Calculated properties

rev-vdW-DF2 predicts that a single Rh_Si substitution in the top atomic plane of the Si-terminated (021) surface of C49-TiSi2 (a < c < b, off-site Rh after relaxation) (remark: the real surface would probably be partly covered by its own adatoms; not fully relaxed) has a Rh height above the topmost atoms of the clean surface of 0.08 Å, a shift of Rh from its lattice site of 0.85 Å, a distance between Rh and the closest Si atom of 2.42 Å, a distance between Rh and the closest Ti atom of 2.47 Å, a Rh Bader charge of -0.82 e and a largest shift in a host atom's position of 0.22 Å. harmonic transition-state theory on optB88-vdW//rev-vdW-DF2 gives the reaction Si2H6* → 2 SiH3* on Si-terminated PtSi(011) (axes b < a < c) precovered with 15.8 Si per nm² (cell cross-section 1.58 nm^2) (remark: the same calculation in rev-vdW-DF2 missed its lab check on clean surfaces' barriers; the search may have missed a lower arrangement of the layer) a decadic logarithm of the forward rate coefficient in s⁻¹ at 200 °C of 1.3, a decadic logarithm of the forward rate coefficient in s⁻¹ at 300 °C of 3.1, a decadic logarithm of the forward rate coefficient in s⁻¹ at 400 °C of 4.5 and a log₁₀ of the surface reaction probability per collision from the gas phase at 300 °C of -7.7. ωB97X-D3(BJ) predicts that the gas-phase oxidative addition Rh(C2H4)(acac) + CH4 → RhH(C2H4)(acac)(CH3) (acac: acetylacetonate) has a separation in the product of the carbon and hydrogen atoms whose bond was cleaved of 1.89 Å, a Mayer bond order of the broken C-H bond in the product of 0.15, a d(Rh–C) of the new bond in the product of 2.04 Å, a Mayer bond order of the new Rh-C bond in the product of 0.96, a d(Rh–H) of the new bond in the product of 1.50 Å and a Mayer bond order of the new Rh-H bond in the product of 0.84. PBEsol on HSE06 geometries gives Na on Al's site in alpha-Al2O3 (R-3c) (charge -1, spin 1/2, about C1 symmetry, nucleus: Na with 6 O at 2.04 to 2.25 Å, part of the defect, 2.1 Å from the atom with the most spin) (remark: the isotropic part lacks core polarization) an isotropic part of the sodium-23 hyperfine tensor of -7.61 MHz and an anisotropic ²³Na hyperfine constant b (A∥ = a + 2b) of 6.24 MHz. r2SCAN on r2SCAN+rVV10 geometries predicts that one N2 molecule in amorphous-phase SnO2 (at one cell's bottleneck, in a ring of 6 Sn and 6 O atoms, centred 1.32 Å from the nearest atom of the undisturbed glass, closest contact N to O 2.26 Å) (remark: not checked against measurements; a learned potential made the glass; bonds of the glass change; for the intact gas, which may also react with the glass; a lower path may be missing) has an activation energy of permeability (peak of the lowest-barrier path across the glass, gas-phase reference) of 5.70 eV and a diffusion activation energy E_D (maximum along the most favourable pathway through the glass, measured from the most stable site) of 3.13 eV. HSE06 on r2SCAN geometries gives an O atom (bonded to 5 Zn; 2.73 Å from the defect) at an O vacancy with one H 2.5 Å away (charge -1; as H on metal; the missing O was bonded to 1 In and 3 Zn; the metals nearest to the vacant site are Zn at 1.5 Å, Zn at 1.7 Å, In at 2.1 Å, Zn at 2.1 Å and Zn at 3.1 Å) in amorphous In-Zn oxide (In:Zn = 1:3) (remark: such values missed their lab check; a learned potential made the glass; it may ionize in a larger cell; metals trap two of the electrons, and in HSE06 such forms are almost never as stable as charge +1) a ¹⁷O C_Q of 1.77 MHz. r²SCAN predicts that Co on Si's site in Ni3Si (Pm-3m) (remark: not checked against measurements) has a Co impurity formation energy, referenced to bulk Co and bulk Si of 2.28 eV. HSE06 on r2SCAN+rVV10 geometries gives polar orthorhombic HfO2 (space group 29) with cation-site Sc at 12.5% and compensating O vacancies on 3.12% of the O sublattice (ε = -2% (biaxial), (111) film, Hf28Sc4O62 SQS supercell, uniform P reversal along the tetragonal-mediated path) (remark: not checked against measurements; includes an atom's hop to another site; the tetragonal structure is distorted) a ferroelectric switching energy barrier of 55.3 meV per formula unit. HSE predicts that interstitial O near the interface of HfO2/SiO2 on Si(110) (4.1 Å into the amorphous HfO2 from interface 3, the second interface of SiO2 with HfO2, bonded to 2 Hf + 1 O at charge 0, bonded to 3 Hf at charge -2) (remark: one site in one model; one charge is only metastable; the defect moves or rebonds away from this site; its depth differs with its charge; this method missed its lab check) has a 0/-2 CTL with respect to the VBM of Si of -1.44 eV, a distance of the (0/-2) trap level below E_C of Si of 2.57 eV, a 0/-2 trap level above the valence band edge of amorphous HfO2 of 1.26 eV, a (0/-2) charge transition level below the CBM of amorphous HfO2 of 4.29 eV, a 0/-2 trap level above the valence band edge of amorphous SiO2 of 1.80 eV and a (0/-2) charge transition level below the CBM of amorphous SiO2 of 5.67 eV. RPBE//r2SCAN+rVV10 predicts that N-covered Al(100) at a coverage of 18.9 N atoms/nm², starting from the clean surface (1.27 nm^2 surface supercell) (remark: a rebuilt layer, which a real surface needn't reach; r2SCAN+rVV10 missed its lab check on level shifts) has a φ of 3.07 eV and a work-function difference, modified minus unmodified surface of -1.17 eV. LDA gives polar orthorhombic (Pca21) ZrO2 with Y on 6.25% of the cation sites and Cl on 3.12% of the anion sites (stress-free, one quasi-random Zr30Y2O62Cl2 cell, single domain, axis 1 the long one and 3 along the polarization as counted from fluorite) (remark: not checked against measurements) a piezoelectric coefficient e33 of -2.06 C/m², a piezoelectric coefficient e31 of -1.23 C/m², a piezoelectric coefficient e32 of -1.85 C/m², a piezoelectric coefficient e15 of -0.18 C/m² and a piezoelectric coefficient e24 of 0.70 C/m². LDA predicts that tetragonal (P42/nmc) ZrO2 co-doped with 6.25 at.% Ge and 6.25 at.% Ce (cation basis) (zero external stress, random alloy modelled by one Zr28Ge2Ce2O64 SQS) (remark: not checked against measurements) has a shortest cell edge in the pseudocubic setting of 5.055 Å, an intermediate pseudocubic lattice constant of 5.077 Å and a longest edge of the pseudocubic cell of 5.078 Å. rev-vdW-DF2 predicts that the reaction IrCp(CO)* → Ir(CO)* + (Cp)* on Ir(100) (remark: this method puts whole depositions too far uphill; an adsorbate's ring lies on the surface, and has nearly left its metal) has a reaction energy with each species adsorbed separately of -0.43 eV. r²SCAN gives InAs (F-43m) (under a constant hydrostatic pressure of 4 GPa, in tension along [111], other stresses relaxed, stress and strain counted from the hydrostatic state) a d(In–As) of the most stretched bond at tensile strain ε = 0% of 2.593 Å, a d(In–As) of the most stretched bond at tensile strain ε = 1% of 2.603 Å, a d(In–As) of the most stretched bond at tensile strain ε = 2.5% of 2.619 Å, a d(In–As) of the most stretched bond at tensile strain ε = 5% of 2.649 Å, a d(In–As) of the most stretched bond at tensile strain ε = 7.5% of 2.685 Å and a d(In–As) of the most stretched bond at tensile strain ε = 10% of 2.728 Å. G0W0@ωB97X-D3(BJ)//ωB97X-D3(BJ) gives gaseous GeCl3(NC4H8) (name: trichloro(pyrrolidino)germane) a binding energy of occupied level 13, counted from the highest, with levels of like energy grouped of 15.5 eV, a binding energy of occupied level 14, counted from the highest, with levels of like energy grouped of 16.3 eV, a binding energy of occupied level 15, counted from the highest, with levels of like energy grouped of 17.0 eV, a binding energy of occupied level 16, counted from the highest, with levels of like energy grouped of 18.3 eV and a binding energy of occupied level 17, counted from the highest, with levels of like energy grouped of 19.8 eV. r2SCAN+rVV10 gives zinc blende AlN with Ga on 8.33% of the cation sites and Y on 8.33% of the cation sites (stress-free, one quasi-random Al40Ga4Y4N48 cell) a mean q_B(Al) of 2.49 e, a mean q_B(Y) of 1.95 e, a mean q_B(Ga) of 1.60 e and a mean q_B(N) of -2.37 e. r2SCAN+rVV10 gives the band of the antisymmetric C-H stretch of CH3 bonded to N (the higher in wavenumber of 2 such; 5 modes per cell) at the reacting site after the step O-H* + HfCp(NMe2)3 → O-Hf(NMe2)3* + CpH on (101)-oriented alpha-cristobalite SiO2 with 4.9 Q3 Si-OH surface sites per nm² (supercell cross-section 1.6 nm²) (remark: such values missed their lab check in r2SCAN+rVV10; the product may have lower forms) an ω_harm (intensity-weighted mean) of 3070 cm^-1, a Morse-corrected vibrational frequency of 2934 cm^-1 and a harmonic frequency with H replaced by D of 2271 cm^-1. r2SCAN ΔSCF on r2SCAN+rVV10 geometries predicts that a C atom (in C5HF6O2; bonded to O and 2 C; one of 2 alike) of reacted hexafluoroacetylacetone (enol) (split into C5HF6O2 (on Cu) and H (on O)) on bare Cu2O(111) surface (coverage 0.81 × 10¹⁴ cm⁻²) (remark: not checked against measurements; another termination may be more stable; the surface is metastable, as it has a lower form; includes a rearrangement of the slab; other products may be lower; less sure, as electrons probably drifted into a level that the hole pulls down) has a core-level C 1s binding-energy shift (relative to C bonded to O and 2 C in gaseous Hhfac, a mean over 2 such atoms) of -3.03 eV and a final-state (screening) part of the C 1s shift (relative to C bonded to O and 2 C in gaseous Hhfac, a mean over 2 such atoms) of -3.13 eV. DD-PBE0 on HSE06 geometries predicts that substitutional F on the O site next to substitutional F on the O site in zircon-type HfSiO4 (charge +1, spin 1/2, about C2 symmetry, nucleus: Hf with 8 O at 2.11 to 2.27 Å, 3.66 Å from the atom with the most spin, mean of 2 alike) (remark: this charge is never the stable one; the isotropic part lacks core polarization) has a Hf-177 isotropic HFCC of 7.17 MHz and a ¹⁷⁷Hf dipolar HFC A_dip (A∥ = A_iso + 2A_dip) of 0.52 MHz. LAK on r2SCAN geometries gives an In atom (bonded to 5 O; 3.48 Å from the defect) at an O vacancy (charge 0; the missing O was bonded to 1 In and 2 Ga; nearest metals In at 1.5 Å, Ga at 1.6 Å, Ga at 2.4 Å, Zn at 2.7 Å and In at 3.4 Å) in amorphous In-Ga-Zn oxide (In:Ga:Zn = 3:1:1) (remark: such values missed their lab check, which had only other elements; a learned potential made the glass) a quadrupole coupling constant C_Q of ¹¹⁵In of -232 MHz. HSE06 ΔSCF on r2SCAN+rVV10 geometries gives a Hf atom (in C7H11HfN; bonded to N and 5 C, and to 2 O of the surface) of the adsorbed product of the step O-H* + O-Hf(C5H5)(NMe2)2* → (O)2Hf(C5H5)(NMe2)* + HNMe2 (earlier: HfCp(NMe2)3 binds at O-H and loses NMe2 as HNMe2) on La2O3(0001) (hexagonal, hydroxylated, 10.0 OH/nm²) (coverage 0.83 × 10¹⁴ cm⁻²) (remark: not checked against measurements; one of several forms of this termination; the surface is metastable, as it has a lower form; the product may have lower forms; a little less sure, as it converged slowly; less sure for a transition metal in a compound) a Hf 4f7/2 BE shift vs. Hf bound to 3 N and 5 C in CpHf(NMe2)3 vapor of -1.17 eV. rev-vdW-DF2 predicts that adsorbed atomic W on Si-terminated, (112)-oriented tetragonal WSi2 predosed with I to a coverage of 4.8 × 10¹⁴ atoms/cm² (cell cross-section 1.24 nm^2) has a net atoms-in-molecules (AIM) charge of the adsorbate of 0.27 e, an adsorption-induced work function change of -0.18 eV and a largest harmonic frequency of the adsorbed species of 176 cm^-1. rev-vdW-DF2//r2SCAN+rVV10 gives the reaction NH2* → NH* + H* (decomposition of an adsorbed fragment; the group's H moves to a surface Si atom that is two bonds from its site, and its N atom bonds to a surface Si atom that is bonded to its site) at the two atoms of one dimer (Si-NH2 and Si-H) on clean Si(001)-(2×1) apart from the reaction site (periodic surface cell, 2.36 nm²) (remark: not checked against measurements) an energy change of the reaction of 0.71 eV and a reaction energy for forming the product at the most favourable site found of -0.10 eV. r2SCAN on PBEsol geometries predicts that randomly distributed Cu_Ru substitutional defects in Ru (P63/mmc, No. 194) (defect-to-lattice-site ratio 6.2:100) has an approx. Ru share of PDOS(E_F) of 97 % and an approx. Cu share of PDOS(E_F) of 3 %.